Calculated properties

| compound | system | theory | remark | log10 of the net rate per site in s⁻¹, ignoring competing reactions (150 °C) | log10 of the net rate per site in s⁻¹, ignoring competing reactions (250 °C) | log10 of the net rate per site in s⁻¹, ignoring competing reactions (350 °C) |
|---|---|---|---|---|---|---|
| TiN(111) surface with a full O monolayer at bulk-continuation N sites, one in three O present as O-H | reaction O-[C6H11]* + Hf(NMe2)4 → O-Hf(NMe2)3* + [C6H11]NMe2 (Hf(NMe2)4 = tetrakis(dimethylamido)hafnium) at a full inhibitor layer of 3-hexyne (bound by hexyne + H* → C6H11*; 3.1 per nm²), 1.62 nm² supercell, gas pressure 10 Pa | transition-state theory on r2SCAN+rVV10 | not checked against measurements; from a constrained structure, not a true saddle; other bonds change too; the final products' energy is unknown; with estimated vibrations | -70.7 | -58.3 | -49.7 |
| clean Ru(0001) surface | reaction [C4H10O3Si]H* + HfCp(NMe2)3 → [C4H10O3Si]Hf(C5H5)(NMe2)2* + HNMe2 (HfCp(NMe2)3 = (cyclopentadienyl)tris(dimethylamido)hafnium) at a full inhibitor layer of butyltrihydroxysilane (bound by Si(nBu)(OH)3 → SiC4H11O3* + ½ H2; 5.1 per nm²), less one molecule per cell,, 1.57 nm² supercell, gas pressure 10 Pa | transition-state theory on rev-vdW-DF2//r2SCAN+rVV10 | not checked against measurements; a product has no bond to the surface, and might desorb; an unconfirmed saddle; the reference layer relaxed to a lower form; the separated products may be too high; with estimated vibrations | -16.5 | -14.7 | -13.4 |